Task: estimate the DFT (r2SCAN) result for an O atom (bonded to 1 In, 1 Ga and 1 Zn; 2.99 Å from the defect) at interstitial H (charge -1; as H on metal; nearest metals Zn at 1.7 Å, Zn at 1.7 Å, Ga at 3.3 Å, Zn at 3.5 Å and In at 3.7 Å) in low-density non-crystalline InGaZnO<sub>4</sub> (mass density 5.53 g/cm³) (remark: such values missed their lab check; a learned potential made the glass; usually not the lowest form at this charge).
Answer: ¹⁷O quadrupolar coupling constant C_Q 4.06 MHz and quadrupolar asymmetry 0.36